Crystal	Space group	Functional	Average Bader charge of Bi [e]	Average Bader charge of Au [e]	Average Bader charge of Te [e]
BiAuTe	P3m1	r2SCAN+rVV10	0.67	-0.49	-0.19